Rb2La2ZnTe5 (space group P21/m)
functional: r2SCAN+rVV10
magnetic moment per atom: 0.00 μB per atom

TiTc2O6 (space group C2/m)
functional: r²SCAN
magnetic moment per atom: 0.00 μB per atom

ordered Zr0.5Ti0.5NCl (space group P21/m)
functional: r2SCAN+rVV10
magnetic moment per atom: 0.00 μB per atom

LuBO3 (space group Cm)
functional: r²SCAN
magnetic moment per atom: 0.00 μB per atom

FeBrCl (space group Pmn21)
functional: r2SCAN+U+rVV10
magnetic moment per atom: 0.00 μB per atom

LaMgIrSi2 (space group P4/nmm)
functional: PBE
magnetic moment per atom: 0.00 μB per atom

HSi2O3Cl (space group R3)
functional: optB86b-vdW
magnetic moment per atom: 0.00 μB per atom

KH3PO4Cl (space group P21)
functional: r2SCAN+rVV10
magnetic moment per atom: 0.00 μB per atom

Rb2Fe2O5 (space group I213)
functional: r2SCAN+U
magnetic moment per atom: 0.00 μB per atom

Lu2ZrO5 (space group Cmcm)
functional: r²SCAN
magnetic moment per atom: 0.00 μB per atom

LiBaCa9Al (space group I-4m2)
functional: r²SCAN
magnetic moment per atom: 0.00 μB per atom

Ba2SnAs2S6 (space group P-3)
functional: r²SCAN
magnetic moment per atom: 0.00 μB per atom